vapor-phase GeH₂ insertion into a bond of TiI₄ producing Ti(GeH₂I)I₃; ωB97X-D3(BJ) (remark: a species has a lower, rearranged form); q_Hirshfeld(Ti) in the product: 0.17 e; q_Hirshfeld(Ge) in the product: 0.14 e